Computed values

the β-Al0.25In0.25Ga1.5O3/β-Al1.25Ga0.75O3 interface (substrate: β-Ga2O3(010)) was studied in a dielectric-dependent hybrid + SOC, where its barrier height for electrons going from the first layer to the second layer equals 1.297 eV, its calculated band gap of the first layer equals 5.016 eV and its calculated band gap of the second layer equals 6.367 eV.